{"compound": "HfZr5N3", "space_group": "Cmmm", "method": "DFT (PBEsol)", "D(E) averaged from about 0.4 eV below to about 0.4 eV above E_F [states/eV per atom]": 0.507}